Mg3Sn (Cmmm)
functional: GGA-PBEsol
bulk modulus: 46 GPa